Simulation summary

crystal; space group; system; method; density of electronic states g(E) within roughly 0.2 eV on either side of the Fermi level [states/eV per atom]
Sc2HfIr2; P-3m1; +1.5% axial strain in the [11-20] direction; rev-vdW-DF2; 0.593